| Formula | lab value | Theory | Remark | Result |
|---|---|---|---|---|
| zirconium nitride (100) on top of tantalum carbide (100) | - | r2SCAN+rVV10 | - | work of separation 3.65 J/m²; shortest distance across 2.24 Å; contact potential -1.54 eV |
| cubic zinc sulfide (110) on a zinc silicon arsenide (110) substrate | - | DFT-HSE06 | not checked against measurements | valence offset (film less substrate) -1.57 eV; conduction offset (film less substrate) 0.14 eV |
| titanium disilicide (021) [Cmcm] on top of hafnium trisulfide (001) | - | r2SCAN+rVV10 | - | shortest distance across 2.23 Å; interface dipole 0.28 eV |
| gallium arsenide (110) on an AlInP2(112) [zincblende (110)] substrate, fit 2 | the interface of GaAs with In0.5Al0.5P: valence band offset 0.62 eV (GaAs's edge is the higher), conduction band offset 0.31 eV (In0.5Al0.5P's edge is the higher) | DFT-HSE06 | not checked against measurements | valence offset (film less substrate) 0.63 eV; conduction offset (film less substrate) -0.22 eV |
| Hf5Al3N(10-10) on zirconium oxysulfide (110) | - | r2SCAN+rVV10 with HSE06 band edges | this method failed a lab check: a barrier's change between two metals on one substrate | electron barrier 0.41 eV; hole barrier 3.07 eV |
| Ni3Sn4/gallium nitride (000-1) interface | - | r2SCAN with HSE06 band edges | this method failed its lab check | electron barrier 1.44 eV; hole barrier 1.72 eV |
| terbium/beryllium telluride (110) interface | - | r2SCAN with HSE06 band edges | this method failed a lab check: a barrier's change between two contacts on one III–V crystal; this method failed a lab check: a barrier's change between two nitrides or other such compounds on Si or Ge; 4f levels left out | electron barrier 0.87 eV; hole barrier 1.54 eV |
| yttrium monosulfide/InGaP2(001) interface | - | r2SCAN with HSE06 band edges | this method failed its lab check | electron barrier 0.95 eV; hole barrier 0.79 eV |
| platinum monogermanide (011) on top of niobium pentoxide (100) | - | r2SCAN+rVV10 | - | shortest distance across 1.85 Å; interface dipole -0.07 eV |
| tantalum nitride/AlGaSb2(110) interface | - | r2SCAN with HSE06 band edges | this method failed a lab check: a barrier's change between two contacts on one III–V crystal; this method failed a lab check: a barrier's change between two nitrides or other such compounds on Si or Ge | electron barrier 0.37 eV; hole barrier 0.48 eV |
| Mo3Ge/InGaP2(001) interface | - | DFT-r2SCAN | - | interface energy 0.70 J/m² |
| dititanium oxide (0001) on ferric oxide (0001) | - | r2SCAN+rVV10 with HSE06 band edges | this method failed a lab check: a barrier's change between two metals on one substrate | electron barrier 0.90 eV; hole barrier 2.54 eV |
| gallium nitride/a-Zr0.9Hf0.1O2 interface | - | dielectric-dependent PBE0 | a learned potential made the glass | calculated insulator gap 5.577 eV |
| t-ZrO2(001) on a hafnium oxide (010) [Pbca] substrate | - | r2SCAN+rVV10 with HSE06 band edges | - | valence offset (film less substrate) -0.21 eV; conduction offset (film less substrate) -0.53 eV |
| ditungsten carbide (101) on Cu3AsS4(010) | - | r2SCAN+rVV10 with HSE06 band edges | this method failed a lab check: a barrier's change between two metals on one substrate | electron barrier 0.51 eV; hole barrier 0.46 eV |
| a-Al2O3 covered by crystalline HfNbC2, with 2 interfacial O atoms per nm² | - | DFT-r2SCAN | a learned potential made the glass; this method failed its lab check | effective work function 5.551 eV |
| germanium selenide (001) on a CdZnTe2(100) [zincblende (110)] substrate | - | r2SCAN+rVV10 with HSE06 band edges | - | valence offset (film less substrate) 0.55 eV; conduction offset (film less substrate) 0.36 eV |
| monoclinic zirconia(11-1) on top of tantalum(100) | - | r2SCAN+rVV10 | an idealized interface; this method failed its lab check | inverse interface capacitance with frozen ions -3.4 m²/F; added equivalent oxide thickness with frozen ions -1.2 Å |
| β-Al0.25Ga1.75O3–β-AlIn0.5Ga0.5O3 heterointerface, strained to β-Ga2O3 (001) | - | a dielectric-dependent hybrid + SOC | this method failed a lab check: barrier for holes | hole barrier from the first layer into the second -0.064 eV |
| P21/m Pt6Si5(001) on P21/m HfS3(001) | - | r2SCAN+rVV10 | - | shortest distance across 2.33 Å; interface dipole 0.43 eV |
| tantalum(111) on hexaindium heptasulfide (001) | - | r2SCAN+rVV10 with HSE06 band edges | this method failed a lab check: a barrier's change between two metals on one substrate | electron barrier -0.04 eV; hole barrier 0.74 eV |
| Ta3S2(010) on top of aluminum nitride (11-20) | - | r2SCAN+rVV10 | this method failed a lab check: work of separation | work of separation 0.36 J/m² |
| orthorhombic perovskite-type yttrium orthoaluminate (100)/ruthenium(0001) interface | - | r2SCAN+rVV10 with HSE06 band edges | - | electron barrier 3.45 eV |
| NiBi2/germanium(110) interface | - | r2SCAN with HSE06 band edges | this method failed its lab check | electron barrier 0.64 eV; hole barrier 0.02 eV |